Computed values

At the PBEsol ΔSCF on r2SCAN+rVV10 geometries level, an O atom (in O4Ru; bonded to Ru) of reacted RuO4 (inserted into a surface bond) on Ge(100)-(2×1) with the dangling bond of every dimer atom saturated by one Cl (coverage 0.78 per nm²) (remark: its lab check passed, but had no case like this; other products may be lower; less sure, as electrons probably drifted into a level that the hole pulls down) shows an E_B(O 1s) (adsorbate-free surface E_vac = 0, calibrated to one experimental line) of 536.62 eV.